## Ru(Me-amd) adsorbed on Ru(10-15), Me-amd: N,N'-dimethylacetamidinate
RPBE//rev-vdW-DF2 results
remark: the same calculation in rev-vdW-DF2 missed its lab check
ΔE_form (ref. Ru(s), CH4(g), NH3(g), H2(g)): 4.56 eV

## substitutional F at the O site in amorphous InGaZnO4, E_F = E_C, μ = ½E(F2) and ½E(O2), site with original d(O–Ga) = 1.84 Å, d(O–Zn) = 1.96 Å, d(O–In) = 2.19 Å
DD-PBE0 results
remark: a learned potential made the glass; not checked against measurements; one site in one model
defect formation energy, q = +1: -0.59 eV
defect formation energy, q = -1: 1.21 eV

## reaction Si2H6* + Cl* → SiH3SiH2* + HCl* on Si-terminated tetragonal WSi2(112)
rev-vdW-DF2 results
remark: this method missed its lab check; a lower path, on which other bonds change too, may exist
E_a relative to separately adsorbed reactants: 1.40 eV

## amorphous SiO2 with 4.1 Si-CH3 per nm²
r2SCAN+rVV10 results
remark: one small patch, and a learned potential made the glass; a thin slab's edges, which may be those of its other face
valence band maximum relative to vacuum: -7.25 eV

## gas-phase reaction InEtCl2 → InEtCl + Cl
a collision-limit estimate on PBE0-D3(BJ) results
remark: not checked against measurements
upper bound on log10(k∞/s⁻¹) at 200 °C: -23.9
upper bound on log10(k∞/s⁻¹) at 300 °C: -16.7
upper bound on log10(k∞/s⁻¹) at 400 °C: -11.6

## clean (110) facet of Mo, reaction MoO2Br2 → MoO2Br2* (between the inhibitors) at a full inhibitor layer of bis(dimethylamino)dimethylsilane (bound by SiMe2(NMe2)2 → SiC6H17N2* + ½ H2; 2.0 per nm²), in-plane cell area 1.54 nm², pressure of the gas 10 Pa
transition-state theory on rev-vdW-DF2//r2SCAN+rVV10 results
remark: not checked against measurements; from a constrained structure, not a true saddle; the adsorbed precursor is ionized, so this holds only at about one per cell; the inhibitors move aside, over an unknown barrier; the top may be a constrained point on the way into the layer; with estimated vibrations
lg(k/s⁻¹) for the reaction starting from the adsorbed state, 400 °C: 9.6

## moly disilicide (space group I4/mmm, #139), C11b-type structure, fully relaxed shear deformation in the (010)[100] system
DFT-r2SCAN results
remark: past the first instability in r2SCAN
lowest vibrational frequency of a small supercell strained 17.5% in shear (rigid translations removed, imaginary shown as negative): -3.96 THz
lowest vibrational frequency of a small supercell strained 21% in shear (rigid translations removed, imaginary shown as negative): -5.54 THz
lowest vibrational frequency of a small supercell strained 24.5% in shear (rigid translations removed, imaginary shown as negative): -6.56 THz

## planar-constrained hexagonal h-AlN with 12.5% of the cations replaced by Mg and 12.5% by Hf, zero stress, one Al36Mg6Hf6N48 special quasirandom structure (SQS)
r2SCAN+rVV10 results
remark: the same calculation in HSE06 missed its lab check
computed VBM–CBM gap (counting any defect levels): 2.20 eV